DFT results

Q: What does r2SCAN+rVV10 give for the band of the symmetric C-H stretch of CH2 bonded to C and Si (mixed with the symmetric C-H stretch of CH2 bonded to two C; one mode per cell) at the reacting site after the step O-H* + Si(nPr)Cl3 → O-Si(nPr)Cl2* + HCl on a-SiO₂ surface at a coverage of 4.1 OH/nm² (1.5 nm² surface cell) (remark: one small patch, and a learned potential made the glass; the product may have lower forms)?
A: The avg. bond length (stretching bonds) is 1.098 Å, the bond-parallel Cartesian force constant k∥ between the two bonded atoms is 28.9 eV/Å² and the portion of the band attributable to the stated motion is 60 %.

Q: What does DFT (PBEsol) give for the band of the C-H stretch of CH3 bonded to C (the highest in wavenumber of 3 such; one mode per cell) at the reacting site after the step Hf(NEtMe)4 → Hf(NEtMe)3* + NEtMe* on clean β-Si₃N₄(0001) surface (1.5 nm² surface cell) (remark: the product may have lower forms)?
A: The avg. bond length (stretching bonds) is 1.100 Å.

Q: What does DFT (PBEsol) give for the band of the Si-H stretch of SiH bonded to three Si (3 modes per cell) at the reacting site before the step Si-H* + SiMe3(NMe2) → Si-SiMe3* + HNMe2 on Si(110), with one H on each top Si atom (1.3 nm² cell)?
A: The avg. bond length (stretching bonds) is 1.508 Å.

Q: What does r2SCAN+rVV10 give for the band of the antisymmetric Hf-O stretch of O bonded to three Hf (mixed with the bend of OH bonded to three Hf; skeletal bend at Hf bonded to three Cl and three O; the 2nd highest in wavenumber of 3 such; one mode per cell) at the reacting site after the step O-H* + HfCl4 → O-HfCl3* + HCl on hydroxylated m-HfO₂(001) surface at a bridging OH coverage of 7.6 nm⁻² (1.1 nm² surface cell) (remark: the product may have lower forms)?
A: The avg. bond length (stretching bonds) is 2.043 Å and the bond-parallel Cartesian force constant k∥ between the two bonded atoms is 9.8 eV/Å².